## fcc scandium dihydride
SevenNet-l3i5 (machine-learned potential) results
softest optical mode frequency at q = 0 (negative if unstable): 1272 1/cm

## Ga₆N₅P [Cm]
MACE-MPA-0 (machine-learned potential) results
softest optical mode frequency at q = 0 (negative if unstable): 98.28 1/cm

## CoMnB₂ [I4̄m2]
PET-OMat-S (machine-learned potential) results
softest optical mode frequency at q = 0 (negative if unstable): 184.8 1/cm

## Ta2W3N5 [P-6m2]
PET-OMat-S (machine-learned potential) results
softest optical mode frequency at q = 0 (negative if unstable): 51.41 1/cm

## Ti₃HfC₄ [C2/m]
GFN1-xTB (tight binding) results
softest optical mode frequency at q = 0 (negative if unstable): 153.4 1/cm

## ScAl3C3 [P63/mmc], +1% uniaxial strain along [0001], other dimensions held
PBEsol results
softest optical mode frequency at q = 0 (negative if unstable): 73.77 1/cm

## Sb₄S₃Te₃ [P2/m]
PBE+D3(BJ) results
softest optical mode frequency at q = 0 (negative if unstable): -25.10 1/cm

## NaBr2F [P4/mmm]
revTPSS results
remark: doubtful
softest optical mode frequency at q = 0 (negative if unstable): 49.92 1/cm